DFT results

crystal	space group	case	theory	remark	result
silicon oxycarbide (amorphous, 9 at% C, 0 at% H, model formula Si42C10O64)	-	one Ne atom, at one supercell's bottleneck, ringed by 10 Si, 1 C and 9 O atoms and centred 2.34 Å from the nearest atom of the empty host, with a closest Ne–O contact of 2.43 Å	r2SCAN+rVV10	the glass is a bond-switching model	hop length d over the migration barrier 4.6 angstrom; largest net atomic displacement in the glass network on barrier crossing 0.0 angstrom; E_TS − E(shallower site) for that single hop at coarser settings 0.30 eV; activation energy for that single hop out of the deeper well (coarser computational settings) 0.31 eV
zinc-blende AlAs	F-43m	Cl on As's site, charge +2, no free-carrier scattering, 1e20 defects/cm³	r2SCAN + T-matrix and Boltzmann transport	this method missed its lab check on dopants that give free carriers; rough, as an atom is too loosely held to be harmonic	lattice thermal conductivity at 300 K with defect scattering from the mass difference only 68.5 W m⁻¹ K⁻¹
SrTiO3/LaAlO3 superlattice (perovskite structure, (001) orientation)	-	sublayers of 1 and 1 cation planes, respectively, stress-free P4bm structure	r2SCAN+rVV10	not checked against measurements	La-site ECoN 10.8; greatest distance of any La atom from its ideal site 0.14 angstrom; mean distance between titanium and its coordinating neighbours 1.944 angstrom; minimum Ti bond distance d_min 1.893 angstrom; Ti-site ECoN 6; greatest distance of any Ti atom from its ideal site 0.05 angstrom
polar orthorhombic (Pca21) HfO2 with Y on 18.8% of the cation sites and compensating vacancies on 4.69% of the O sites	-	stress-free, one quasi-random Hf26Y6O61 cell	r2SCAN+rVV10	the polar phase is strongly distorted	effective coordination of Y atoms 7.0; average bond length l_av of Y 2.300 angstrom; effective coordination of Hf atoms 6.5; average bond length l_av of Hf 2.127 angstrom; effective coordination of O atoms 3.4; average bond length l_av of O 2.149 angstrom
non-crystalline Al2O3	-	one H2O molecule, lowest-energy interstitial site of one cell, centre 2.35 Å from the nearest pristine host atom, shortest contact with the host H···O 1.59 Å, static configuration	r2SCAN+rVV10	a learned potential made the glass; bonds of the glass change; for the intact gas, which may also react with the glass	harmonic wavenumber ν̃ of the 7th highest guest mode in a rigid glass matrix 460 cm⁻¹; harmonic wavenumber ν̃ of the 8th highest guest mode in a rigid glass matrix 340 cm⁻¹; harmonic wavenumber ν̃ of the 9th highest guest mode in a rigid glass matrix 290 cm⁻¹
dissociative attachment process e + WH2Cl → H + WHCl⁻ in the gas phase	-	-	ωB97M-V//ωB97X-D3(BJ)	not checked against measurements	thermochemical onset at 0 K 1.62 eV
NbI5 + SiCl2 → Nb(SiCl2I)I4 (insertion, gas phase)	-	-	PBE0-D3(BJ)//ωB97X-D3(BJ)	the same calculation in ωB97M-V missed its lab check on transition metals' reaction enthalpies; the bond is only partly broken in the product	enthalpy of reaction at 298 K -158.4 kJ/mol
V_O near the interface of m-HfO2 (001) over amorphous SiO2	-	0.5 Å into the monoclinic HfO2 from interface 2, at a site bonded to 2 Hf + 1 Si, Fermi level at the VBM of monoclinic HfO2, against O2 molecules	HISS	one site in one model; includes a wider rearrangement of the stack; not checked against measurements	formation energy (q = +2) -1.31 eV; formation energy (q = +1) 2.47 eV
zinc-blende indium monophosphide	F-43m, no. 216	native P interstitial (P_i), charge +2, spin 1/2, about C3v symmetry, nucleus: P with 4 In at 2.56 to 2.57 Å, 3.19 Å from the atom with the most spin	HSE06	this charge is never the stable one	net unpaired spin inside the atomic Voronoi polyhedron 0.012 electrons; atomic s spin population ρ_s (PAW sphere) 0.004 electrons; site-projected net spin of p character (PAW sphere) 0.003 electrons; d-projected spin magnetization within the atom's PAW sphere 0.001 electrons
reaction 14/3 RhAl(s) + [RhCl(PF3)2]2(g) → 2/3 AlCl3(s) + 4 AlF3(s) + 28/9 Rh2P(s) + 4/9 RhP2(s)	-	-	rev-vdW-DF2	this method missed its lab check, putting depositions too far uphill	electronic energy of reaction -19.89 eV; reaction free energy at 200 °C with each gas at 1 bar -18.07 eV; reaction free energy at 300 °C with each gas at 1 bar -17.69 eV; reaction free energy at 400 °C with each gas at 1 bar -17.31 eV
Al3Ni2 (10-10)	P-3m1, no. 164	outer planes as cut: AlNi/Al/AlNi/AlNi at depths of 0.0/1.2/2.3/3.5 Å, axes: 4.0 × 4.0 × 4.9 Å	RPBE//rev-vdW-DF2	not checked against measurements	electron work function 4.48 eV
titanium disilicide	Cmcm, no. 63	native Ti interstitial (Ti_i)	r2SCAN	not checked against measurements; its lowest form is Ti on Si's site plus Si interstitial; a lower path may exist; uses lower magnetic states in which it wasn't relaxed	migration volume along c 3.7 Å³; ν* (Vineyard), ∥ c 19 THz; magnitude of the imaginary frequency at the saddle point along c 4.4 THz
amorphous InGaZnO4 (a-InGaZnO4)	-	Ga atom (with a share of the trapped electrons; neighbours O at 1.86, 1.90 and 1.94 Å; nearest metal Ga at 2.46 Å; 5.19 Å from the defect) at an O vacancy holding one H (charge -1; as H on metal; the missing O was bonded to 2 In and 2 Zn; nearest metals In at 2.0 Å, Zn at 2.0 Å, In at 2.5 Å, Zn at 2.8 Å and Ga at 3.6 Å)	HSE06 ΔSCF on r2SCAN geometries	not checked against measurements; a learned potential made the glass; it may ionize in a larger cell; metals trap two of the electrons, and in HSE06 such forms are almost never as stable as charge +1; without the cell's charged background, about 0.2 eV higher per unit of positive charge	gallium 2p core-level binding energy minus its mean value in the film without defects -0.92 eV
titanium(III) nitride	Fm-3m, no. 225	Mo dissolved, Δμ_i ≤ 0 and vacancy E_f ≥ 0 as the only bounds on the rich limits, no limits from other compounds	optB86b-vdW on r2SCAN geometries	not checked against measurements	equilibrium E_a for interstitial diffusion from the ground-state site, Ti-rich 9.51 eV; equilibrium E_a for interstitial diffusion from the ground-state site, N-rich 12.02 eV
non-crystalline In–Ga–Zn oxide with [In]:[Ga]:[Zn] = 1:3:6	-	O atom (bonded to 2 In and 2 Zn; 3.68 Å from the defect) at an O vacancy holding one H (charge -1; as H on metal; the missing O was bonded to 1 In and 2 Zn; nearest metals Zn at 1.8 Å, In at 2.1 Å, Zn at 2.8 Å, Zn at 2.8 Å and Zn at 3.0 Å)	r2SCAN	not checked against measurements; a learned potential made the glass; it may ionize in a larger cell; metals trap two of the electrons, and in HSE06 such forms are almost never as stable as charge +1; without the cell's charged background, about 0.2 eV higher per unit of positive charge; with the core hole its sign may differ	initial-state O 1s binding energy relative to the average for oxygen in the defect-free film -0.09 eV; change in the atom's initial-state O 1s binding energy on introducing the defect -0.01 eV
the gas-phase dissociative ionization e⁻ + TiF(OH) → Ti(OH)⁺ + F + 2 e⁻	-	-	PBE0-D3(BJ)//ωB97X-D3(BJ)	not checked against measurements; an electronic state is unsure	thermochemical onset at 0 K 12.87 eV
amorphous SiO2 with 4.1×10¹⁴ OH/cm²	-	reaction O-H* + Mo(NMe2)4 → O-Mo(NMe2)3* + HNMe2 (Mo(NMe2)4 = tetrakis(dimethylamido)molybdenum) at a full inhibitor layer of acetic acid (bound by AcOH + OH* → C2H3O2* + H2O; 3.4 per nm²), 1.45 nm² supercell	HSE06-D3(BJ)//r2SCAN+rVV10	not checked against measurements; from a constrained structure, not a true saddle; one patch of a glass that a learned potential made; the slab has a lower form	E_TS relative to the separated reactants 0.64 eV; activation energy from the adsorbed state 1.14 eV
gas-phase reaction Hf(MeCp)(OtBu)3 → Hf(MeCp)(OH)(OtBu)2 + Me2C=CH2	-	-	ωB97M-V//PBE0-D3(BJ)	not checked against measurements	H_TS − H_reactants at 298 K, single step 251.8 kJ/mol; one-step activation free energy at 298 K and 1 bar 252 kJ/mol; one-step activation free energy at 500 K and 1 bar 252 kJ/mol; one-step activation free energy at 700 K and 1 bar 252 kJ/mol
Ga-substituted Si (Fd-3m, dopant site fraction 3.12%, dopant density 1.5×10²¹ cm⁻³)	-	neutral dopants in a periodic supercell, undoped r2SCAN lattice parameters, without SOC	LAK on r2SCAN geometries	the same calculation in HSE06 missed its lab check	optical effective mass of the undoped host at the same hole concentration in the rigid-band approximation 0.409 m0; unscreened plasma frequency ħω_p (rigid-band model of the undoped host, same hole density) 2.29 eV
amorphous Ta2O5 with 4.7×10¹⁴ OH/cm²	-	reaction HfCp(OMe)3 → HfC8H14O3(H)* (in which the surface's O-H bond parts, with what it took from the surface in brackets; HfCp(OMe)3 = (cyclopentadienyl)trimethoxohafnium), 1.27 nm² supercell	ωB97M-V//r2SCAN+rVV10	r2SCAN+rVV10 missed its lab check on barriers; from a constrained structure, not a true saddle; one patch of a glass that a learned potential made; the slab has a lower form	E_TS relative to the separated reactants -2.15 eV
isolated neutral Cl–Br diatomic system	-	lowest-energy electronic solution found	scalar-relativistic r2SCAN	-	energy of the next electron configuration found above the lowest at 0.25 Å separation 0.03 eV; energy of the next electron configuration found above the lowest at 0.3 Å separation 0.99 eV; energy of the next electron configuration found above the lowest at 0.35 Å separation 0.69 eV; energy of the next electron configuration found above the lowest at 0.4 Å separation 0.04 eV; energy of the next electron configuration found above the lowest at 0.45 Å separation 0.03 eV; energy of the next electron configuration found above the lowest at 0.5 Å separation 0.15 eV
gaseous CoO(OH)⁺	-	quartet, cation of: hydroxooxocobalt	r2SCAN-D4//ωB97X-D3(BJ)	the doublet is spin-contaminated, so the true gap may differ much; a ground state's spin is unsure	E_el(doublet) − E_el(quartet) 0.56 eV
W (110), bare	-	reaction WCl5 → WCl4* + Cl* at a full inhibitor layer of acetic acid (bound by AcOH → C2H3O2* + ½ H2; 7.4 per nm²), less one molecule per cell,, supercell area 1.48 nm², p_gas = 10 Pa	transition-state theory on r2SCAN+rVV10	not checked against measurements; each molecule is taken to wait as the bound ion; the adsorbed precursor is ionized, so this holds only at about one per cell; the inhibitors move aside, over an unknown barrier; the product can fall back, so it assumes a further step that takes 1 s; with estimated vibrations	log10 of the net turnover frequency in s⁻¹ at 250 °C, neglecting competing reactions -9.1; log10 of the net turnover frequency in s⁻¹ at 400 °C, neglecting competing reactions -9.9; log10 of the net turnover frequency in s⁻¹ at 550 °C, neglecting competing reactions -10.6
cobalt monosilicide	P213, no. 198	Zr incorporated on the Co sublattice (ZrCo)	PBEsol	not checked against measurements; may not be converged with the cell's size; it's magnetic in only some functionals	E_f − E_f,min for Zr sites, Co-rich limit bounded by zero native defect formation energy 3.99 eV; E_f − E_f,min for Zr sites, Si-rich limit bounded by zero native defect formation energy 0.00 eV; defect formation energy relative to the lowest-energy Zr site, with chemical potentials halfway between their extremes 1.95 eV
Pb2ZrTiO6	R3m	La on Pb's site, on the 3a site with 9 O neighbours at a mean 2.77 Å	r2SCAN	-	nearest-neighbor La-O distance (charge state +1) 2.51 angstrom; displacement of La from the lattice site in charge state +1 0.09 angstrom
monoclinic hafnium(IV) oxide	-	spherical average	PBEsol (partly with r2SCAN force constants) + Boltzmann transport (3- and 4-phonon and isotope scattering)	not checked against measurements; the host's anharmonic force constants fit less well than usual	300 K lattice thermal conductivity with phonon MFPs boundary-limited to 20 nm 5.37 W m⁻¹ K⁻¹; 300 K lattice thermal conductivity with phonon MFPs boundary-limited to 100 nm 8.50 W m⁻¹ K⁻¹; 300 K lattice thermal conductivity with phonon MFPs boundary-limited to 1000 nm 11.8 W m⁻¹ K⁻¹
gaseous BMe2(NHiPr)	-	-	PBE0-D3(BJ)	-	magnitude of the dipole moment 1.33 D; ε_HOMO -7.30 eV; calculated ΔE_HOMO-LUMO 7.06 eV; zero-point energy (ZPE) 497.6 kJ/mol; absolute entropy at 298 K (standard state) 401 J/(mol K); strongest infrared absorption peak, harmonic wavenumber 1543 cm⁻¹
Co2ZrSi2	I4/mmm, no. 139	-	PBEsol	-	unit cell dimension a 3.7042 angstrom; lattice constant c 9.5801 angstrom
Si dangling bond back-bonded to two Si and one O near the HfSiO4/Si(001) interface	-	0.6 Å into the Si from interface 2, the lower (001) face of Si against HfSiO4, total charge +1, reaction: Si-H + H on an anion → bare Si + H2	HSE06	one path at one site in one model; this method missed its lab check	relative energy of the transition state (zero: isolated neutral dangling bond + gaseous H2 + hole at the top of the Si valence band) -0.15 eV; energy of the final configuration relative to an isolated uncharged dangling bond, H2 in vacuum and a hole at the valence-band maximum of silicon -0.26 eV
the aqueous cleavage of the Si-Ge bond of SiH2(OH)-Ge(SiH3)3 (a cluster model of SiGe) by OH⁻	-	3 further explicit waters, etchant at 1 mol/L, direct path with no adduct	r2SCAN-D4/SMD//B3LYP-D4	this method missed its lab check; the change with temperature is unreliable; ωB97M-V's barriers for Ge and SiGe are far above those from measured etch rates	log10 k (Eyring, per bond, k in s⁻¹, 80 °C, 1 M etchant) 3.9
non-crystalline In–Ga–Zn oxide with [In]:[Ga]:[Zn] = 4:1:1	-	O atom (bonded to 2 In and 1 Ga; 3.66 Å from the defect) at an O vacancy (charge 0; the missing O was bonded to 3 In and 1 Ga; nearest metals Ga at 1.5 Å, In at 1.8 Å, In at 2.3 Å, In at 2.8 Å and In at 3.8 Å)	r2SCAN	such values missed their lab check; a learned potential made the glass	NQCC C_Q for ¹⁷O 4.81 MHz; η_Q 0.47
dangling bond on an N atom bonded to two Al and one Ga, near Si3N4/polar-Al0.25Ga0.75N interfaces	-	0.8 Å into the Al0.25Ga0.75N from interface 2, the N face, (000-1), of Al0.25Ga0.75N against Si3N4, total charge 0, reaction: N• + H2 → N-H + H	r2SCAN	one path at one site in one model; the released atom ends up bonded, not free; the start is hardly a minimum; the H2 is bound to the site; only H's modes are counted, with one too many at the saddle; not checked against measurements	forward-barrier shift from zero-point motion with hydrogen -0.024 eV; zero-point energy correction to the forward activation energy, with deuterium -0.017 eV; zero-point shift of the backward barrier, protium -0.287 eV; zero-point correction to the reverse barrier with deuterium -0.203 eV; change in reaction energy due to zero-point energy, for hydrogen 0.262 eV; ΔE_ZPE (reaction, D) 0.186 eV